Calculations on the reaction Al(EtCp)Cl* → Al(EtCp)* + Cl* on Al/Ir-terminated IrAl(110) with r2SCAN+rVV10//rev-vdW-DF2 (remark: this method puts whole depositions too far uphill) yield a reaction energy (each species adsorbed separately) of 0.80 eV.